scandium(III) telluride [P2_1/m, no. 11], (0 1 0) face, film 8.1 angstroms in thickness; HSE12s; calculated smallest direct gap: 1.733 eV
Sc3AsSeS [Imm2, no. 44]; HSE03; V/N: 19 Å^3/atom
GaInCo4Y4 [C2, no. 5]; r2SCAN; density of states within about 0.4 eV of the Fermi energy: 0.810 states/eV per atom; spin polarisation near the Fermi level: -26.28 %; Hill shear modulus: 35.45 GPa; VRH Young's modulus: 92.68 GPa; maximum atom-resolved spin moment: 1.011 Bohr magnetons; energy of mixing ΔE_mix (reference states: Y2Co2Ga and Y2Co2In, both in space group C2/c): 6.082 meV per atom
W2Mo2Ru10AgIr [Imm2]; r2SCAN+D3(BJ)-ATM; density of states within about 0.4 eV of the Fermi energy: 0.707 states/eV per atom